Computed values

We ran r2SCAN+D4 on BNH in No. 8 and found that its shear modulus is 27 GPa and its Young's modulus is 68 GPa. We ran DFT (r2SCAN) on LiTiAl2 in No. 139 and found that its shear modulus is 28 GPa and its Young's modulus is 74 GPa. We ran r2SCAN+rVV10 on Rb2Li2Mg3H5F5 in No. 71 and found that its shear modulus is 40 GPa and its Young's modulus is 96 GPa. When lithium niobate-type MgTiO3 is calculated with DFT (r2SCAN), the shear modulus is 90 GPa and the Young's modulus is 230 GPa. We ran r2SCAN+U on Tl2V3O7 in No. 159 and found that its shear modulus is 13 GPa and its Young's modulus is 36 GPa. We ran r2SCAN+rVV10 on K3O in No. 193 and found that its shear modulus is 2 GPa and its Young's modulus is 5 GPa. We ran r2SCAN+U on BiMnGaO5 in No. 55 and found that its shear modulus is 75 GPa and its Young's modulus is 192 GPa. We ran r2SCAN+rVV10 on In4AsP3 in I-42m and found that its shear modulus is 32 GPa and its Young's modulus is 84 GPa. When MgIn5Ga in Pbcm is calculated with DFT (r2SCAN), the shear modulus is 5 GPa and the Young's modulus is 16 GPa. We ran r2SCAN+U on Ti4V2O11 in No. 2 and found that its shear modulus is 93 GPa and its Young's modulus is 243 GPa. When Hf6PtPb in No. 200 is calculated with DFT (r2SCAN), the shear modulus is 58 GPa and the Young's modulus is 152 GPa. We ran DFT (r2SCAN) on PdBi2 in No. 140 and found that its shear modulus is 16 GPa and its Young's modulus is 46 GPa. When SrRu2As2 in No. 139 is calculated with DFT (r2SCAN), the shear modulus is 43 GPa and the Young's modulus is 110 GPa. When Ca3Pd3Al in No. 63 is calculated with DFT (r2SCAN), the shear modulus is 24.6 GPa and the Young's modulus is 65.2 GPa. We ran DFT (r2SCAN) on YScTe2Se2 in No. 2 and found that its shear modulus is 23 GPa and its Young's modulus is 59 GPa. When Gd2FeIrB4 in No. 11 is calculated with r2SCAN+rVV10, the shear modulus is 115 GPa and the Young's modulus is 283 GPa. We ran DFT (r2SCAN) on Zn3TeSe2 in No. 44 and found that its shear modulus is 28 GPa and its Young's modulus is 73 GPa. We ran r2SCAN+U on spinel Ag2MoO4 and found that its shear modulus is 11 GPa and its Young's modulus is 32 GPa. We ran DFT (r2SCAN) on LiNi6O7 in No. 148 and found that its shear modulus is 93 GPa and its Young's modulus is 241 GPa. We ran DFT (r2SCAN) on Sc2VMoC4 in No. 187 and found that its shear modulus is 153 GPa and its Young's modulus is 375 GPa. When NiBe3 in No. 71 is calculated with DFT (r2SCAN), the shear modulus is 104 GPa and the Young's modulus is 257 GPa. We ran DFT (r2SCAN) on Li2Cu9NiGa4S16 in No. 6 and found that its shear modulus is 24 GPa and its Young's modulus is 66 GPa. When VMnCo4Ge2 in No. 123 is calculated with DFT (r2SCAN), the shear modulus is 103 GPa and the Young's modulus is 266 GPa. When Ge5As4P25 in P1 is calculated with r2SCAN+rVV10, the shear modulus is 39 GPa and the Young's modulus is 93 GPa.